First-principles data

At the DFT (r2SCAN) level, tetragonal Y2Rh4AlGe3 (No. 115) shows a mean Bader basin volume V_Bader of Y of 15.3 Å³, a mean Bader basin volume V_Bader of Rh of 21.8 Å³, a mean Bader basin volume V_Bader of Al of 7.5 Å³ and a mean Bader basin volume V_Bader of Ge of 16.4 Å³. At the r2SCAN+rVV10 level, monoclinic C14H18N4O2S2Si (No. 5) shows a mean Bader basin volume V_Bader of N of 14.5 Å³, a mean Bader basin volume V_Bader of H of 6.4 Å³, a mean Bader basin volume V_Bader of Si of 2.6 Å³, a mean Bader basin volume V_Bader of C of 9.8 Å³, a mean Bader basin volume V_Bader of O of 14.8 Å³ and a mean Bader basin volume V_Bader of S of 33.3 Å³. According to DFT (r2SCAN), tetragonal Ag9Au2Sn (No. 123) has a mean Bader basin volume V_Bader of Ag of 17.1 Å³, a mean Bader basin volume V_Bader of Au of 20.1 Å³ and a mean Bader basin volume V_Bader of Sn of 20.1 Å³. According to DFT (r2SCAN), tetragonal Li4Au2CdAl (No. 115) has a mean Bader basin volume V_Bader of Li of 3.6 Å³, a mean Bader basin volume V_Bader of Au of 36.8 Å³, a mean Bader basin volume V_Bader of Cd of 25.8 Å³ and a mean Bader basin volume V_Bader of Al of 12.1 Å³. According to DFT (r2SCAN), tetragonal Mg2MoRh5B2 (No. 127) has a mean Bader basin volume V_Bader of Mg of 5.4 Å³, a mean Bader basin volume V_Bader of Mo of 14.1 Å³, a mean Bader basin volume V_Bader of Rh of 18.4 Å³ and a mean Bader basin volume V_Bader of B of 7.3 Å³. At the DFT (r2SCAN) level, orthorhombic HfCu2Ga3 (No. 65) shows a mean Bader basin volume V_Bader of Hf of 14.3 Å³, a mean Bader basin volume V_Bader of Cu of 13.7 Å³ and a mean Bader basin volume V_Bader of Ga of 16.0 Å³. According to r2SCAN+rVV10, orthorhombic RbLaCdTe3 (No. 63) has a mean Bader basin volume V_Bader of Rb of 29.8 Å³, a mean Bader basin volume V_Bader of La of 23.4 Å³, a mean Bader basin volume V_Bader of Cd of 23.0 Å³ and a mean Bader basin volume V_Bader of Te of 49.4 Å³. According to DFT (r2SCAN), BaNi2In2 (P4/nmm) has a mean Bader basin volume V_Bader of Ba of 25.9 Å³, a mean Bader basin volume V_Bader of Ni of 19.3 Å³ and a mean Bader basin volume V_Bader of In of 23.8 Å³. At the DFT (r2SCAN) level, rhombohedral Hf3Ru4Sb (No. 166) shows a mean Bader basin volume V_Bader of Hf of 12.6 Å³, a mean Bader basin volume V_Bader of Ru of 19.4 Å³ and a mean Bader basin volume V_Bader of Sb of 18.9 Å³. According to DFT (r2SCAN), tetragonal Y2CuZn4Al3 (No. 115) has a mean Bader basin volume V_Bader of Y of 16.7 Å³, a mean Bader basin volume V_Bader of Cu of 17.2 Å³, a mean Bader basin volume V_Bader of Zn of 22.1 Å³ and a mean Bader basin volume V_Bader of Al of 13.4 Å³. At the r2SCAN+U level, triclinic NaAg2NiCl6 (No. 1) shows a mean Bader basin volume V_Bader of Na of 9.3 Å³, a mean Bader basin volume V_Bader of Ag of 18.1 Å³, a mean Bader basin volume V_Bader of Ni of 10.4 Å³ and a mean Bader basin volume V_Bader of Cl of 27.9 Å³. According to r2SCAN+rVV10, Hg2GeS (R3m) has a mean Bader basin volume V_Bader of Hg of 29.2 Å³, a mean Bader basin volume V_Bader of Ge of 19.2 Å³ and a mean Bader basin volume V_Bader of S of 23.9 Å³. According to DFT (r2SCAN), rhombohedral AuGeP (No. 160) has a mean Bader basin volume V_Bader of Au of 28.1 Å³, a mean Bader basin volume V_Bader of Ge of 16.6 Å³ and a mean Bader basin volume V_Bader of P of 20.6 Å³. According to DFT (r2SCAN), tetragonal Ba6MgGa (No. 139) has a mean Bader basin volume V_Bader of Ba of 51.8 Å³, a mean Bader basin volume V_Bader of Mg of 48.3 Å³ and a mean Bader basin volume V_Bader of Ga of 53.0 Å³. According to DFT (r2SCAN), orthorhombic HfNb2Sb (No. 63) has a mean Bader basin volume V_Bader of Hf of 16.9 Å³, a mean Bader basin volume V_Bader of Nb of 17.9 Å³ and a mean Bader basin volume V_Bader of Sb of 27.4 Å³. According to DFT (r2SCAN), orthorhombic VPd2Pt5 (No. 55) has a mean Bader basin volume V_Bader of V of 9.2 Å³, a mean Bader basin volume V_Bader of Pd of 14.0 Å³ and a mean Bader basin volume V_Bader of Pt of 16.4 Å³.